formula, system, method, result
clean (101̄0) surface of GaN strained in-plane by −3.0%, "neutral Al atom on Ga's site, 1.24 nm² surface cell", r²SCAN+rVV10, average length of the bonds to the host lattice formed by aluminum in the topmost atomic plane 1.80 Å; mean Al–host bond length with Al one atomic layer below the topmost layer 1.86 Å; average bond length between Al in the third atomic layer and its host neighbors 1.88 Å; mean length of the Al atom's bonds to the host (in the fourth atomic layer) 1.87 Å; mean distance from aluminum in the sixth atomic layer to its bonded host neighbours 1.87 Å
(2×2) reconstruction of clean GaAs(111)B, "neutral Al atom on Ga's site, 1.66 nm² surface cell", r²SCAN+rVV10, mean Al–host bond length with Al one atomic layer below the topmost layer 2.48 Å; mean length of the Al atom's bonds to the host (in the fourth atomic layer) 2.46 Å; mean distance from aluminum in the sixth atomic layer to its bonded host neighbours 2.45 Å